With RPBE//rev-vdW-DF2, we obtain for Al(C2H5)3* → Al(C2H5)2* + C2H5* over Al3Sc(111) terminated by Al and Sc, cyclopentadienyl precoverage 2.5 nm⁻² (2.03 nm² cell) (remark: any barrier to entering the layer is left out) a transition-state energy relative to the gas-phase reactant of 1.28 eV.

Calculations on the etch step (*NH)2(*O)Si(OH) + HF(g) + HF(g) → (*NH)2SiF(OH) + *OH + HF(g) (HF breaking the Si-O back bond, with a second HF as the proton's relay) on NH2/OH/NH-terminated a-Si2N2O (1.7, 3.4 and 3.4 groups/nm², respectively) (at the Si that starts bonded to O at 1.62, O at 1.66, N at 1.70 and N at 1.73 Å, whose 1.66 Å bond breaks, 1.18 nm² cell) with r²SCAN+rVV10 (remark: one patch of a glass that a learned potential made; one site of one small amorphous model; the surface is metastable, as it has a lower form) yield a lower bound on the imaginary frequency of the transition state of 210 cm⁻¹.

Calculations on N on O's site near the interface of amorphous SiO2 on amorphous InGaZnO4 (2.5 Å into the amorphous InGaZnO4 from interface 1, at a site bonded to 1 Ga + 1 In + 1 Zn, Fermi level at the VBM of amorphous InGaZnO4, against N2 molecules and O2 molecules) with HISS (remark: one site in one model; a nearby site is lower; a lower state of another sort isn't counted; includes a wider rearrangement of the stack; not converged with the cell's size; not checked against measurements) yield an E_f (q = +3) of -1.62 eV.

Calculations on the ligand transfer F* + SOCl2 → Cl* + SOFCl, which hands Cl to a top Zr atom (originally bonded to 6 F) on β-ZrF4 (-111) facet (1.80 nm² cell) with transition-state theory on rev-vdW-DF2//r²SCAN+rVV10 (remark: r2SCAN+rVV10 missed its lab check on barriers; the barrier may be largely the molecule's release from another site) yield a log10 of the rate of passing over the activation barrier in s⁻¹ per available site, gas reactant at 1 Torr, 150 °C of -10.5, a log10 of the rate of passing over the activation barrier in s⁻¹ per available site, gas reactant at 1 Torr, 250 °C of -8.5, a log10 of the rate of passing over the activation barrier in s⁻¹ per available site, gas reactant at 1 Torr, 350 °C of -7.1, a base-10 logarithm of the forward rate constant in s⁻¹ at 150 °C, with the adsorbed state as the initial state of -3.5, a base-10 logarithm of the forward rate constant in s⁻¹ at 250 °C, with the adsorbed state as the initial state of -0.5 and a base-10 logarithm of the forward rate constant in s⁻¹ at 350 °C, with the adsorbed state as the initial state of 1.5.

Calculations on the surface of amorphous Al2O3, initially clean, with HBr adsorbed at an areal density of 2.7 nm⁻² (1.11 nm² cell) with r²SCAN+rVV10 (remark: a rebuilt layer, which a real surface needn't reach; from a provisional projection; one patch of a glass that a learned potential made) yield an average H–O ICOHP of added H bonded to 1 O of -8.81 eV and an avg. H-O bond order from ICOBI, added H on 1 O of 0.71.

With HSE06 + one-dimensional multiphonon theory, we obtain for the Ti–H complex (Ti_Si–H_i) in 4H-SiC (on the quasi-cubic site of Si, net spin 0 μB at charge +1 and 1 μB at charge 0) (remark: one charge is never the lowest (negative U); from an extrapolated curve; other routes probably dominate; such values missed their lab check badly, and real capture can be far faster) a direct multiphonon-emission cross section for conduction-band electron capture at 300 K, q = +1 of 7.8e-15 cm², a direct multiphonon-emission cross section for conduction-band electron capture at 150 K, q = +1 of 1.2e-14 cm², a direct multiphonon-emission cross section for conduction-band electron capture at 450 K, q = +1 of 7e-15 cm², a Cn (300 K, direct multiphonon capture, defect charge q = +1 before capture) of 1.5e-07 cm³/s and an activation energy of the electron capture cross-section near 300 K, charge state +1 of -0.01 eV.

Calculations on an O atom (bonded to 2 Ga and 1 Zn at 1.83 to 1.95 Å) in amorphous ternary oxide containing gallium and zinc in a mole ratio of 2 to 1 (defect-free, quenched sample 3) with LAK on r²SCAN geometries (remark: such values missed their lab check; a learned potential made the glass) yield a ¹⁷O NMR quadrupolar coupling parameter C_Q of 5.08 MHz.

Calculations on a Ge dangling bond (backed by three Ge) near the interface of GeO2 on Ge(110) (0.8 Å into the Ge from interface 2, total charge 0, reaction: Ge• + H2 → Ge-H + H) with HSE06 (remark: one path at one site in one model; the released atom ends up bonded, not free; not checked against measurements) yield a forward reaction barrier of 1.30 eV, a reverse activation energy of 0.89 eV and an energy difference between final and initial states, E_f − Ei of 0.41 eV.